Q: What does r²SCANh give for InNbP2O8 (space group C2/m)?
A: The theoretical E_g (direct) is 3.183 eV and the median optical transition energy is 8.059 eV.

Q: What does r²SCAN give for orthorhombic Bi1 In2 La1 O6 (space group Pmn2_1, No. 31) (-0.5% equibiaxial strain in (010))?
A: The theoretical E_g (direct) is 3.363 eV.

Q: What does evGW@r²SCAN give for BaPbHgO2I2 (space group Cm)?
A: The theoretical E_g (direct) is 4.237 eV.

Q: What does LDA give for trigonal ordered In0.25Ga0.75P (space group P3m1, No. 156) (-3% equibiaxial strain in (10-10))?
A: The theoretical E_g (direct) is 0.460 eV.

As measured, Na1 Sb1 Se2 (Fm-3m) has a band gap of 1.3 eV (298 K, approximate).
Task: estimate the TASK result for monoclinic Na1 Sb1 Se2 (space group C2/c, No. 15) (remark: doubtful: the result may owe much to the strain of another method's geometry).
Answer: theoretical E_g (direct) 0.629 eV

Task: estimate the HSE06 result for tetragonal Ag1 Br1 O1 Pb1 (space group P4/nmm, No. 129) (P = 1 GPa).
Answer: theoretical E_g (direct) 1.221 eV

Task: estimate the DD-r²SCANH result for Al4SnSiS2 (space group I-4).
Answer: theoretical E_g (direct) 1.917 eV

Task: estimate the PBEsol result for monoclinic Cd1 Hg1 S4 Zn2 (space group Pm, No. 6).
Answer: theoretical E_g (direct) 0.864 eV

Task: estimate the PBEsol result for monoclinic Ge2 Sb2 Se5 (space group Cm, No. 8) (+1% uniaxial strain parallel to [100]) (remark: doubtful: the gap is so narrow that the bands may be crossed or inverted).
Answer: theoretical E_g (direct) 0.046 eV

Q: What does PBEsol+D3(BJ) give for orthorhombic copper(I) dicyanamide (space group Cmcm, No. 63) ([001], [100] shear strain component = +3.6%)?
A: The theoretical E_g (direct) is 1.823 eV.

Task: estimate the PBEsol result for rhombohedral Ge7 S1 Te6 (space group R-3m, No. 166) (remark: doubtful: the gap is so narrow that the bands may be crossed or inverted).
Answer: theoretical E_g (direct) 0.094 eV

Task: estimate the r²SCAN result for rhombohedral C7 Si5 Ti2 (space group R3m, No. 160) (-0.75% equibiaxial strain in (0001)).
Answer: theoretical E_g (direct) 1.351 eV